PET-OMat-S (machine-learned potential) predicts that CdI2-type FeI2 (remark: not the ground state; doubtful: it includes the strain energy of another functional's geometry) has a heat of formation of -0.20 eV/atom. As measured, it has a formation enthalpy of -113 kJ/mol (298 K).
hybrid DFT (HSE06) gives the (110) surface of zinc-blende ZnSe (F-43m) (12.2 Å film) a calculated minimum vertical band gap of 2.691 eV. Experimentally, bulk ZnSe (zincblende, F-43m) has a band gap of 2.67 eV.
DFT (PBEsol) gives orthorhombic ordered W0.5Mo0.5C (Pmm2) a lattice parameter a of 2.817 Å, a b lattice parameter of 2.895 Å and a cell length c of 5.014 Å.
DFT (r2SCAN) gives B substituting for C (site 3 of 3) in Hf6C5 (C2/m) (1 in 15) a lattice parameter a of 5.698 Å, a b lattice parameter of 9.847 Å, a cell length c of 5.694 Å, an average bond length at the dopant site (6 nearest neighbors) of 2.334 Å and a lattice volume change on a per-atom basis of 0.742 %.